Computed values

## CH3N(CH2)CH2* → CH3N(CH)CH2* + H* on the Al-terminated Ni2Al3(10-11) surface
harmonic transition-state theory on RPBE//rev-vdW-DF2 results
log10 of the forward rate constant in s⁻¹ (200 °C): 3.9
log10 of the forward rate constant in s⁻¹ (300 °C): 5.7
log10 of the forward rate constant in s⁻¹ (400 °C): 7.0
log10 of the backward rate constant in s⁻¹ (300 °C, per site at unit coverages): 8.0

## Si(111) with one Cl on each top Si atom, etch step (*Si)2SiCl2 + H(g) → (*Si)SiHCl2 + *Si• (H• breaking the Si-Si back bond; once the site has reacted with 1 Cl2), 1.15 nm² surface cell
r2SCAN+rVV10 results
remark: this method missed its lab check on barriers; an adsorbed atom starts beneath the surface; includes the strain of a crowded layer; semilocal DFT tends to lower or remove radicals' barriers; the path was followed in a higher electronic state
activation barrier (from the adsorbed state): 0.12 eV
transition-state energy (relative to the separated reactants): 0.06 eV
overall barrier (largest rise from any state to a later one): 0.12 eV

## diamond-cubic germanium in No. 227, O_i-N_Ge, net magnetization 0 μB (q = +1), 1 μB (q = 0)
HISS results
remark: such values missed their lab check
relaxation energy (charge +1, from the geometry of charge 0): 0.39 eV
relaxation energy (charge 0, from the geometry of charge +1): 0.43 eV

## amorphous In-Ga-Zn oxide (In:Ga:Zn = 1:2:1), O atom (bonded to 3 In and 1 Ga; 3.98 Å from the defect) at an O vacancy holding one H (charge +1; as H on metal; the missing O was bonded to 1 In and 2 Zn; nearest metals Zn at 1.9 Å, In at 1.9 Å, Zn at 1.9 Å, Ga at 3.5 Å and Ga at 3.7 Å)
r2SCAN results
remark: not checked against measurements; a learned potential made the glass; includes a lasting rearrangement of the glass; without the cell's charged background, about 0.2 eV higher per unit of positive charge; with the core hole its sign may differ
initial-state O 1s binding-energy shift (relative to its element's mean in the defect-free film): 0.39 eV
initial-state O 1s binding-energy shift (relative to the same atom without the defect): 0.16 eV

## polar orthorhombic hafnium dioxide in No. 29, point defect Sc_Hf, charge 0, spin 1/2, about C1 symmetry, nucleus: O with 3 Hf at 2.10 to 2.19 Å and 1 Sc at 2.31 Å, 2.77 Å from the atom with the most spin
HSE06 results
remark: a lower, rearranged state exists; the electron may be partly the host's own
net p spin on the atom (in its PAW sphere): 0.019 electrons

## reaction Ir(EtCp)(chd)* → Ir(EtCp)* + chd* on Ir(111) precovered with 5.0 O per nm², 1.61 nm² cell, chd: 1,3-cyclohexadiene
harmonic transition-state theory on r2SCAN+rVV10//rev-vdW-DF2 results
remark: the same calculation in rev-vdW-DF2 missed its lab check on clean surfaces' barriers; the path may rise further; any barrier to entering the layer is left out; only an estimate, as no saddle converged; may be too fast, as any rise to the separated fragments isn't counted
log10 of the reaction probability per collision from the gas (300 °C, if the layer doesn't block it): 0.0

## tetragonal (P42/nmc) Hf0.5Zr0.5O2 with Ta on 12.5% of the cation sites and N on 6.25% of the anion sites, stress-free, one quasi-random Hf14Zr14Ta4O60N4 cell
HSE06 on r2SCAN+rVV10 geometries results
remark: the same calculation in r2SCAN+rVV10 missed its lab check
energy relative to the polar Pca21 phase: 52.5 meV per formula unit

## single Cl atom on suspended monolayer h-BN with a tetravacancy formed by removing one N and its three nearest neighbours, its 6 edge atoms substituted by O
HSE06-D3(BJ) on r2SCAN+rVV10 geometries results
remark: r2SCAN+rVV10 missed the one such barrier measured; partly strain, at r2SCAN+rVV10's lattice constant
energy relative to the free atom (at the transition state for passing through): 1.02 eV
energy relative to ½ Cl2 (at the transition state for passing through): 2.33 eV
energy relative to an adatom on the pristine sheet (at the transition state for passing through): 1.52 eV

## hydroxylated β-Ga2O3(010), with 5.8 terminal OH and 5.8 bridging OH per nm², reaction O-Sn(NMe2)3* + H2O → O-Sn(NMe2)2(OH)* + HNMe2 (co-reactant's ligand exchange; following O-H* + Sn(NMe2)4 → O-Sn(NMe2)3* + HNMe2; the grafted Sn is bonded to one O and one OH of the surface), 1.37 nm² cell
HSE06-D3(BJ)//r2SCAN+rVV10 results
remark: not checked against measurements; includes a rearrangement after desorption; the reference surface relaxed to a lower form
desorption energy of the gaseous product: -0.21 eV

## O-deficient site (V_O) with added F close to the a-La2O3/a-SiO2 interface, at a depth of 1.8 Å in amorphous La2O3 from interface 1
r2SCAN results
remark: one site in one model; a metastable level in HSE06; the glass itself may hold the carrier; a lower electronic state wasn't relaxed; the same calculation in HSE06 missed its lab check
transition level above valence band of amorphous La2O3 (0/-1): 3.58 eV

## Ru(0001), with a quarter layer of O in hcp hollows (2×2), C atom (bonded to 3 H and C; one of 6 alike) of intact adsorbed SiH2(NHtBu)2, coverage 0.57 per nm²
PBEsol ΔSCF on r2SCAN+rVV10 geometries results
remark: not checked against measurements; at best metastable, as a reacted form is lower
core-level C 1s binding-energy shift (relative to C bonded to 3 H and C in gaseous SiH2(NHtBu)2, after adding the adsorbate-free surface's work function): -0.60 eV

## *CH2CHC + *O → *CHCHC + *OH on Pt(111)
harmonic transition-state theory on RPBE//rev-vdW-DF2 results
log10 of the forward rate constant in s⁻¹ (200 °C, per site at unit coverages): -0.8
log10 of the forward rate constant in s⁻¹ (300 °C, per site at unit coverages): 1.6
log10 of the forward rate constant in s⁻¹ (400 °C, per site at unit coverages): 3.3
log10 of the backward rate constant in s⁻¹ (300 °C, per site at unit coverages): 4.7